{"compound": "orthorhombic AsCuGa2Se2", "space_group": "Cmc2_1, no. 36", "method": "r2SCAN+D3(BJ)-ATM", "ΔHf [eV atom⁻¹]": -0.42}
{"compound": "tetragonal AuMg2Rh", "space_group": "P4/mmm, no. 123", "method": "MS-B86bl", "remark": "doubtful: it includes the strain energy of another functional's geometry", "ΔHf [eV atom⁻¹]": -0.58}
{"compound": "monoclinic Co4Mn2Pt3", "space_group": "C2/m, no. 12", "method": "r2SCAN", "remark": "doubtful: it relaxed to a cell whose proportions differ from the given one's by over 8%", "ΔHf [eV atom⁻¹]": -0.20}
{"compound": "cubic barium hexafluorosilicate", "space_group": "Fm-3m, no. 225", "observed": "BaSiF6 (R-3m): formation enthalpy = -2894 kJ/mol (298 K)", "method": "PET-MAD-S 1.6 (machine-learned potential)", "ΔHf [eV atom⁻¹]": -3.77}
{"compound": "Zr2TeSe3", "space_group": "Cm", "method": "HSE06", "ΔHf [eV atom⁻¹]": -1.23}
{"compound": "CaZn2Al2", "space_group": "I4/mmm", "method": "PET-OMat-S (machine-learned potential)", "ΔHf [eV atom⁻¹]": -0.29}
{"compound": "HfTiSi2O8", "space_group": "Imm2", "method": "r2SCAN", "ΔHf [eV atom⁻¹]": -3.13}
{"compound": "rhombohedral As2HfLa", "space_group": "R-3m, no. 166", "method": "optB86b-vdW", "remark": "doubtful: it includes the strain energy of another functional's geometry", "ΔHf [eV atom⁻¹]": -1.30}
{"compound": "cubic Ga2NSc6", "space_group": "Fm-3m, no. 225", "method": "r2SCAN", "ΔHf [eV atom⁻¹]": -0.86}
{"compound": "tetragonal Ni2PSiY", "space_group": "I4mm, no. 107", "method": "PBEsol", "ΔHf [eV atom⁻¹]": -1.06}
{"compound": "monoclinic AsBa2CuO", "space_group": "P2_1/m, no. 11", "method": "MACE-MPA-0 (machine-learned potential)", "ΔHf [eV atom⁻¹]": -1.44}
{"compound": "hexagonal Au2CuSc3Zn3", "space_group": "P-62m, no. 189", "method": "r2SCAN+SOC", "remark": "doubtful: it includes the strain energy of another functional's geometry", "ΔHf [eV atom⁻¹]": -0.62}
{"compound": "orthorhombic Se4SnZr", "space_group": "Pmn2_1, no. 31", "system": "nanosheet, 1 layer", "method": "r2SCAN+D3(BJ)", "ΔHf [eV atom⁻¹]": -0.86}
{"compound": "tetragonal CSn2Y4", "space_group": "I4/mmm, no. 139", "method": "r2SCAN", "ΔHf [eV atom⁻¹]": -0.87}
{"compound": "trigonal Li2Se2Sr", "space_group": "P-3m1, no. 164", "method": "TPSS", "remark": "doubtful: it includes the strain energy of another functional's geometry", "ΔHf [eV atom⁻¹]": -1.68}
{"compound": "La5P4Sb", "space_group": "C2/m", "method": "PBEsol", "ΔHf [eV atom⁻¹]": -1.48}